DFT results

compound	space group	system	functional	result
CoAlRuCu	I4/mmm, tetragonal	-	v2-sregTM	near-Fermi-level density of states (DOS, window half-width ≈ 0.4 eV) 0.796 states/eV per atom; electron spin polarization in an energy window around EF -34.01 %; maximum local spin moment 1.564 Bohr magnetons
NbTaW2Si2	Fmm2	on the lattice of HfTaW2Si2	PBEsol+DMFT	largest screened d-shell local moment in the paramagnetic phase 0.129 Bohr magnetons; largest instantaneous d-shell magnetic moment 1.722 Bohr magnetons; effective mass enhancement 1.027
GeSi7	Pmm2	+2% uniaxial strain along [001]	M06-2X	theoretical band gap Eg 2.95 eV
RbLi2AsBr6	R-3	on the lattice of RbLi2SbBr6	DFT-r2SCAN	frequency of the lowest Γ-point optical mode (negative values denote imaginary frequencies) 37.14 cm⁻¹; orientationally averaged electronic relative permittivity εr,∞ 3.175; n_avg (long-wavelength limit, mean over directions) 1.782; ne − no -0.240
Gd₃ScC	Pm3̄m, cubic	-	DFT-HSE06	frequency of the lowest Γ-point optical mode (negative values denote imaginary frequencies) 75.78 cm⁻¹
Ca₂RuGaN	P4/mmm, tetragonal	-	DFT-HSE06	near-Fermi-level density of states (DOS, window half-width ≈ 0.2 eV) 0.255 states/eV per atom; Hill-averaged shear modulus GH 51.38 GPa; Hill-averaged Young's modulus 128.4 GPa; elastic tensor component C11 145.5 GPa; elastic tensor component C12 4.92 GPa; elastic tensor component C13 48.27 GPa
Ti₃GaB	Pm3̄m, cubic	-	mBEEF	V/N 15.1 Å^3/atom
Ru3Zn	P-6m2	-1% biaxial strain in the (10-10) plane	HISS	V/N 13.0 Å^3/atom